DFT results

DFT (r2SCAN) predicts that trigonal La6Ir2Pt in No. 162 has a wavelength (dip in reflectance) of 480 nm and a reflectance (dip in reflectance) of 31 %.
DFT (r2SCAN) gives tetragonal Ba5Pd2Bi in No. 140 a shear modulus of 9.5 GPa, a Young's modulus of 25.1 GPa, a Poisson ratio of 0.33, a density of 6.02 g/cm³, a hydrostatic bulk modulus of 23.8 GPa and a universal anisotropy index of 0.10.
DFT (r2SCAN) predicts that tetragonal SrMgIn2Al in No. 119 has a colour CIELAB (L*) of 81, a colour CIELAB (a*) of 2, a colour CIELAB (b*) of 1 and a colour CIELAB (C*) of 2.
DFT (r2SCAN) predicts that orthorhombic K2Ta2O3F6 in No. 62 has an electrons per atom (filled shells, F 2p) of 5.6 and a band centre from the valence band top (filled shells, F 2p) of -2.52 eV.
DFT (r2SCAN) predicts that cubic La3In2Ga3O12 in No. 230 has an energy above hull of 0.0 meV/atom, a cohesive energy of 5.67 eV/atom and a density of 6.39 g/cm³.
DFT (r2SCAN) predicts that cubic ScTiCoRu in No. 216 has a colour CIELAB (L*) of 78, a colour CIELAB (a*) of 0.00, a colour CIELAB (b*) of 0.00 and a colour CIELAB (C*) of 0.00.
DFT (r2SCAN) predicts that orthorhombic Ir6Zn5Ge in No. 65 has a wavelength (dip in reflectance) of 650 nm and a reflectance (dip in reflectance) of 40 %.
DFT (r2SCAN) predicts that trigonal KP2TeO8 in No. 147 has a site moments (Te) of 0.14 μB.
DFT (r2SCAN) gives Mg6In2Sn in P42/mnm a states at Fermi level with spin-orbit coupling of 0.43 per eV per atom.
DFT (r2SCAN) gives orthorhombic Y3BiO6 in No. 36 an electron mass (along a) of 0.71 m_e, an electron mass (along b) of 1.1 m_e and an electron mass (along c) of 2.2 m_e.
r2SCAN + SOC predicts that BaLu2CuO5 in Pnma has an orbital moments (spins along b, Cu) of 0.025 μB and an orbital moments (spins along a, Cu) of 0.035 μB.
r2SCAN+rVV10 gives trigonal Ba2CaSe3 in No. 164 a mean electron effective mass of 0.42 electron masses.
DFT (r2SCAN) gives Sc4BiAsSe2 in P2/m a plasma frequency of 3.64 eV, a rms Fermi velocity of 4.83 ×10⁵ m/s, a resistivity times mean free path of 18.9 ×10⁻¹⁶ Ω m², a lowest plasma frequency of 3.01 eV, a highest plasma frequency of 4.03 eV and a resistivity times mean free path along best axis of 15.7 ×10⁻¹⁶ Ω m².
DFT (r2SCAN) gives monoclinic Co2Rh5Pt2 in No. 12 a plasma frequency of 4.61 eV, a rms Fermi velocity of 3.36 ×10⁵ m/s, a resistivity times mean free path of 8.91 ×10⁻¹⁶ Ω m², a lowest plasma frequency of 4.15 eV, a highest plasma frequency of 5.01 eV and a resistivity times mean free path along best axis of 7.94 ×10⁻¹⁶ Ω m².
r2SCAN + SOC gives monoclinic Fe13Co2 in No. 12 a magnetic anisotropy constant of 0.084 MJ/m³, a magnetic anisotropy energy of 0.0061 meV per magnetic atom, a magnetic anisotropy field of 0.083 T, a magnetic hardness parameter of 0.13, a bound on the energy product of 162 kJ/m³ and a spin magnetisation of 2.54 T.
DFT (r2SCAN) predicts that Ca2Au6Ge3 in P-62m has a wavelength (dip in reflectance) of 410 nm and a reflectance (dip in reflectance) of 41 %.
r2SCAN+rVV10 shifted to the HSE06 gap gives tetragonal Tl2TiCl5F in No. 107 a refractive index at 589 nm (across c) of 2.20 and a refractive index at 589 nm (along c) of 2.15.
r2SCAN+rVV10 predicts that Tl2TiBr6 in P21/c has an electrons per atom (filled shells, Tl 6s) of 2.0, a band centre from the valence band top (filled shells, Tl 6s) of -3.42 eV, an electrons per atom (filled shells, Tl 6p) of 0.8, an electrons per atom (filled shells, Ti 3d) of 2.5, an electrons per atom (filled shells, Br 4p) of 5.3 and a band centre from the valence band top (filled shells, Br 4p) of -1.79 eV.
r2SCAN+rVV10 gives trigonal Tb2CBrCl in No. 156 a mean electron effective mass of 0.47 electron masses.
DFT (r2SCAN) predicts that tetragonal NiRhAu2 in No. 99 has a states at Fermi level with spin-orbit coupling of 0.61 per eV per atom.
r2SCAN+rVV10 gives monoclinic KMgCrTe3 in No. 11 a field gradient Vzz (K) of 0.32 ×10²¹ V/m², a field gradient's asymmetry (K) of 0.68, a quadrupole coupling size (K) of 0.460 MHz, a highest NQR line (K) of 0.247 MHz, a field gradient Vzz (Mg) of -0.91 ×10²¹ V/m² and a field gradient's asymmetry (Mg) of 0.34.
DFT (r2SCAN) predicts that cubic Sc6Ga2CO in No. 225 has an interband ε2 (3 eV) of 15 and an interband ε2 (5 eV) of 8.4.
DFT (r2SCAN) gives Ga2GeV12S24 in Imm2 a shear modulus of 48.6 GPa, a Young's modulus of 119 GPa, a Poisson ratio of 0.22, a density of 3.83 g/cm³, a hydrostatic bulk modulus of 71.7 GPa and a universal anisotropy index of 0.12.
r2SCAN+rVV10 gives rhombohedral LuGaSe2 in No. 166 a volume of 25.0 Å³ per atom.